Calculated properties

cubic manganese(III) fluoride (MnF₃) [Pm3̄m, No. 221] | r²SCAN+U | field gradient Vzz (Mn): 0.00 ×10²¹ V/m² | field gradient Vzz (F): 17.2 ×10²¹ V/m² | field gradient's asymmetry (F): 0.00